First-principles data

1. amorphous InGaZnO4 with a low mass density of 5.24 g cm⁻³, O atom (bonded to 1 In, 1 Ga and 1 Zn at 1.84 to 2.08 Å) (the higher in coupling of 2 such), defect-free, quenched sample 5: HSE06 on r2SCAN geometries (remark: such values missed their lab check; a learned potential made the glass) ¹⁷O quadrupole coupling constant (C_Q) 4.65 MHz
2. amorphous InGaZnO_x (In/Ga/Zn molar ratio 1/1/2), O atom (bonded to 1 In, 1 Ga and 1 Zn; 3.20 Å from the defect) at an O vacancy holding one H (charge +1; as H on metal; the missing O was bonded to 1 In, 1 Ga and 1 Zn; nearest metals Ga at 1.6 Å, In at 2.1 Å, Zn at 2.4 Å, Zn at 3.2 Å and Zn at 3.3 Å): HSE06 on r2SCAN geometries (remark: such values missed their lab check; a learned potential made the glass) ¹⁷O quadrupole coupling constant (C_Q) 5.49 MHz
3. amorphous InGaZnO_x (In/Ga/Zn molar ratio 4/2/3), O atom (bonded to 2 In and 2 Zn at 1.96 to 2.21 Å), defect-free, quenched sample 2: r2SCAN with semicore states (remark: such values missed their lab check; a learned potential made the glass) ¹⁷O quadrupole coupling constant (C_Q) -2.85 MHz
4. amorphous InGaZnO_x (In/Ga/Zn molar ratio 2/2/1), O atom (bonded to 1 In, 1 Ga and 1 Zn at 1.84 to 2.09 Å), defect-free, quenched sample 5: LAK on r2SCAN geometries (remark: such values missed their lab check; a learned potential made the glass) ¹⁷O quadrupole coupling constant (C_Q) 4.36 MHz
5. amorphous In-Zn oxide (In:Zn = 1:2), O atom (bonded to 1 In and 3 Zn at 1.95 to 2.25 Å), defect-free, quenched sample 1: HSE06 on r2SCAN geometries (remark: such values missed their lab check; a learned potential made the glass) ¹⁷O quadrupole coupling constant (C_Q) -3.47 MHz
6. amorphous InGaZnO_x (In/Ga/Zn molar ratio 2/1/3), O atom (bonded to 1 Ga and 2 Zn; 3.12 Å from the defect) at an O vacancy holding one H (charge +1; as H on metal; the missing O was bonded to 1 In, 1 Ga and 2 Zn; nearest metals Ga at 1.8 Å, Zn at 2.0 Å, Zn at 2.4 Å, In at 2.6 Å and Zn at 3.5 Å): r2SCAN (remark: such values missed their lab check; a learned potential made the glass) ¹⁷O quadrupole coupling constant (C_Q) -3.82 MHz, electric-field-gradient (EFG) asymmetry η 0.38
7. non-crystalline In-Zn oxide of metal composition In:Zn = 1:3, O atom (bonded to 1 In and 3 Zn; 2.78 Å from the defect) at interstitial H (charge -1; as H on metal; nearest metals Zn at 1.6 Å, Zn at 1.7 Å, In at 2.7 Å, Zn at 2.7 Å and In at 2.8 Å): r2SCAN (remark: such values missed their lab check; a learned potential made the glass; usually not the lowest form at this charge) ¹⁷O quadrupole coupling constant (C_Q) -3.33 MHz, electric-field-gradient (EFG) asymmetry η 0.47
8. non-crystalline In-Zn oxide of metal composition In:Zn = 1:1, O atom (bonded to 3 In and 1 Zn; 3.18 Å from the defect) at an O vacancy holding one H (charge +1; as H on metal; the missing O was bonded to 3 In and 1 Zn; nearest metals Zn at 1.9 Å, In at 2.2 Å, In at 2.6 Å, In at 2.7 Å and Zn at 2.7 Å): HSE06 on r2SCAN geometries (remark: such values missed their lab check; a learned potential made the glass; the sign means little, as η is near 1) ¹⁷O quadrupole coupling constant (C_Q) -2.07 MHz
9. amorphous InGaZnO_x (In/Ga/Zn molar ratio 5/1/3), O atom (bonded to 4 In at 2.12 to 2.17 Å), defect-free, quenched sample 4: HSE06 on r2SCAN geometries (remark: such values missed their lab check; a learned potential made the glass) ¹⁷O quadrupole coupling constant (C_Q) -1.44 MHz
10. amorphous InGaZnO_x (In/Ga/Zn molar ratio 1/3/2), O atom (bonded to 3 Ga; 2.63 Å from the defect) at interstitial H (charge -1; as a hydroxyl; nearest metals Zn at 2.4 Å, In at 2.7 Å, Ga at 2.7 Å, Zn at 2.7 Å and In at 2.8 Å): HSE06 on r2SCAN geometries (remark: such values missed their lab check; a learned potential made the glass; metals trap two of the electrons, and in HSE06 such forms are almost never as stable as charge +1; includes a lasting rearrangement of the glass) ¹⁷O quadrupole coupling constant (C_Q) 5.74 MHz
11. amorphous InGaZnO_x (In/Ga/Zn molar ratio 3/1/2), O atom (bonded to 1 In and 3 Zn; to 1 In and 4 Zn without the defect; 2.72 Å from the defect) at an O vacancy holding two H (charge 0; as two H on metals; the missing O was bonded to 2 In, 1 Ga and 1 Zn; nearest metals In at 2.1 Å, In at 2.1 Å, Ga at 2.3 Å, Zn at 2.8 Å and Ga at 3.3 Å): LAK on r2SCAN geometries (remark: such values missed their lab check; a learned potential made the glass; includes a lasting rearrangement of the glass; the sign means little, as η is near 1) ¹⁷O quadrupole coupling constant (C_Q) 2.20 MHz
12. non-crystalline In-Zn oxide of metal composition In:Zn = 5:1, O atom (bonded to 2 In and 1 Zn; 1.83 Å from the defect) at an O vacancy holding two H (charge +2; as one H on metal and a hydroxyl; the missing O was bonded to 3 In; nearest metals In at 2.1 Å, In at 2.1 Å, In at 2.3 Å, In at 3.4 Å and In at 3.6 Å): LAK on r2SCAN geometries (remark: such values missed their lab check; a learned potential made the glass; includes a lasting rearrangement of the glass) ¹⁷O quadrupole coupling constant (C_Q) -4.08 MHz
13. amorphous InGaZnO_x (In/Ga/Zn molar ratio 2/1/2), O atom (bonded to 2 In, 1 Ga and 1 Zn at 1.95 to 2.14 Å), defect-free, quenched sample 4: LAK on r2SCAN geometries (remark: such values missed their lab check; a learned potential made the glass; the sign means little, as η is near 1) ¹⁷O quadrupole coupling constant (C_Q) -1.25 MHz
14. amorphous In-Ga-Zn oxide (In:Ga:Zn = 2:1:1), O atom (bonded to 3 In; 3.36 Å from the defect) at interstitial H (charge +1; as a hydroxyl; nearest metals In at 2.6 Å, Ga at 2.6 Å, In at 2.6 Å, Ga at 2.6 Å and In at 2.9 Å): r2SCAN (remark: such values missed their lab check; a learned potential made the glass; includes a lasting rearrangement of the glass) ¹⁷O quadrupole coupling constant (C_Q) 5.93 MHz, electric-field-gradient (EFG) asymmetry η 0.81
15. non-crystalline In-Ga oxide of metal composition In:Ga = 2:1, O atom (bonded to 2 In and 1 Ga at 1.85 to 2.12 Å), defect-free, quenched sample 1: r2SCAN with semicore states (remark: such values missed their lab check; a learned potential made the glass) ¹⁷O quadrupole coupling constant (C_Q) 4.98 MHz
16. amorphous In2O3 (a-In2O3), O atom (bonded to 3 In at 2.07 to 2.16 Å), defect-free, quenched sample 2: r2SCAN with semicore states (remark: such values missed their lab check; a learned potential made the glass) ¹⁷O quadrupole coupling constant (C_Q) 3.86 MHz
17. amorphous In-Ga oxide (In:Ga = 3:1), O atom (bonded to 2 In and 1 Ga; to 3 In and 1 Ga without the defect; 1.90 Å from the defect) at an O vacancy (charge +2; the missing O was bonded to 2 In and 1 Ga; nearest metals In at 2.5 Å, In at 2.6 Å, Ga at 2.9 Å, Ga at 3.1 Å and In at 3.5 Å): r2SCAN (remark: such values missed their lab check; a learned potential made the glass) ¹⁷O quadrupole coupling constant (C_Q) 3.92 MHz, electric-field-gradient (EFG) asymmetry η 0.44
18. amorphous Ga-Zn oxide (Ga:Zn = 1:1), O atom (bonded to 1 Ga and 3 Zn; 3.47 Å from the defect) at an O vacancy (charge +2; the missing O was bonded to 2 Ga and 2 Zn; nearest metals Ga at 2.5 Å, Zn at 2.6 Å, Zn at 3.0 Å, Ga at 3.1 Å and Zn at 3.1 Å): r2SCAN (remark: such values missed their lab check; a learned potential made the glass) ¹⁷O quadrupole coupling constant (C_Q) 2.07 MHz, electric-field-gradient (EFG) asymmetry η 0.21
19. amorphous InGaZnO_x (In/Ga/Zn molar ratio 1/2/1), O atom (bonded to 3 In and 1 Zn; 3.17 Å from the defect) at an O vacancy holding one H (charge -1; as H on metal; the missing O was bonded to 3 In and 1 Ga; nearest metals Ga at 2.3 Å, In at 2.3 Å, In at 2.4 Å, In at 2.5 Å and Zn at 3.1 Å): HSE06 on r2SCAN geometries (remark: such values missed their lab check; a learned potential made the glass; it may ionize in a larger cell; metals trap two of the electrons, and in HSE06 such forms are almost never as stable as charge +1; includes a lasting rearrangement of the glass; the sign means little, as η is near 1) ¹⁷O quadrupole coupling constant (C_Q) 2.46 MHz
20. non-crystalline Ga-Zn oxide of metal composition Ga:Zn = 5:1, O atom (bonded to 2 Ga at 1.77 to 1.78 Å), defect-free, quenched sample 1: r2SCAN with semicore states (remark: such values missed their lab check; a learned potential made the glass) ¹⁷O quadrupole coupling constant (C_Q) -4.89 MHz
21. amorphous In-Ga-Zn oxide (In:Ga:Zn = 4:1:1), O atom (bonded to 4 In; 2.82 Å from the defect) at an O vacancy holding two H (charge 0; as two H on metals; the missing O was bonded to 3 In and 1 Zn; nearest metals In at 2.1 Å, In at 2.1 Å, In at 2.1 Å, In at 3.3 Å and In at 3.8 Å): r2SCAN (remark: such values missed their lab check; a learned potential made the glass; includes a lasting rearrangement of the glass; the sign means little, as η is near 1) ¹⁷O quadrupole coupling constant (C_Q) -1.97 MHz, electric-field-gradient (EFG) asymmetry η 0.90
22. amorphous Ga-Zn oxide (Ga:Zn = 1:5), O atom (bonded to 1 Ga and 2 Zn; 3.94 Å from the defect) at interstitial H (charge +1; as a hydroxyl; nearest metals Zn at 2.4 Å, Zn at 2.6 Å, Zn at 2.6 Å, Zn at 2.6 Å and Zn at 2.7 Å): r2SCAN (remark: such values missed their lab check; a learned potential made the glass) ¹⁷O quadrupole coupling constant (C_Q) 4.22 MHz, electric-field-gradient (EFG) asymmetry η 0.58
23. amorphous InGaZnO_x (In/Ga/Zn molar ratio 1/1/4), O atom (bonded to 1 In, 1 Ga and 1 Zn; 3.02 Å from the defect) at an O vacancy holding one H (charge +1; as H on metal; the missing O was bonded to 2 Ga and 1 Zn; nearest metals Zn at 1.9 Å, Ga at 1.9 Å, Ga at 1.9 Å, Ga at 3.2 Å and Ga at 3.4 Å): HSE06 on r2SCAN geometries (remark: such values missed their lab check; a learned potential made the glass) ¹⁷O quadrupole coupling constant (C_Q) -4.46 MHz
24. amorphous In-Ga-Zn oxide (In:Ga:Zn = 2:3:1), O atom (bonded to 3 Ga and 1 Zn; to 2 Ga and 1 Zn without the defect; 3.01 Å from the defect) at interstitial H (charge -1; as H on metal; nearest metals Zn at 1.6 Å, Ga at 1.9 Å, Zn at 2.3 Å, Ga at 2.8 Å and Ga at 3.0 Å): r2SCAN (remark: such values missed their lab check; a learned potential made the glass; usually not the lowest form at this charge) ¹⁷O quadrupole coupling constant (C_Q) -2.21 MHz, electric-field-gradient (EFG) asymmetry η 0.38